First-principles data

| Compound | Symmetry | Case | Functional | Remark | Result | experiment |
|---|---|---|---|---|---|---|
| BaSr2Nb3O9 | P4/mmm | +2.4% biaxial strain in the (110) plane, other dimensions held | r2SCAN | - | density of states within about 0.4 eV of the Fermi level 0.260 states/eV per atom; mean in-plane stress, positive in tension 9.152 GPa | - |
| Zn3Al2Ge3N8 | Cmm2, No. 35 | +2.25% biaxial strain in the (001) plane | PBEsol | - | lattice constant a 6.510 Å; lattice constant b 6.514 Å; lattice constant c 8.634 Å; density 5.261 g/cm³; mean distance to the nearest neighbour 1.870 Å; shortest distance from Al to its first shell of neighbours 1.805 Å | - |
| NbWMo2S8 | P3m1 | -1% biaxial strain in the (0001) plane | PBE+D3(BJ) | - | strain normal to the (0001) plane 0.300 % | - |
| Tl2Ga2SeTe3 | Fmm2, No. 42 | +2% biaxial strain in the (100) plane | LDA | - | volume 28.8 Å³ per atom | - |
| MoTeC2Se2 | P2/m, No. 10 | - | SevenNet-0 (machine-learned potential) | doubtful: it relaxed to a cell whose proportions differ from the given one's by over 8% | shear modulus (Hill average) 23.25 GPa; Young's modulus (Hill average) 63.08 GPa | - |
| Al2SiO5 | Cmcm, No. 63 | - | PBE | - | density 3.506 g/cm³; mean distance to the nearest neighbour 1.801 Å; lattice constant a 3.586 Å; lattice constant b 9.311 Å; lattice constant c 9.194 Å; shortest distance from Al to another atom 1.834 Å | Al2SiO5 (andalusite, Pnnm): density = 3.18 g/cm³ (specific gravity of mineral) |
| ZrSiO4 | Imm2, No. 44 | +2.4% shear strain between [100] and [001] | PBE | - | mean electron mass 0.68 electron masses | - |
| Sn2Ge3SiN8 | C2, No. 5 | - | MACE-MPA-0+D3(BJ) (machine-learned potential) | - | shear modulus (Hill average) 71.49 GPa; Young's modulus (Hill average) 189.0 GPa; Poisson's ratio (Hill average) 0.322; Vickers hardness (empirical estimate) 10.79 GPa; longitudinal speed of sound in a polycrystal 6.899 km/s; transverse speed of sound in a polycrystal 3.536 km/s | - |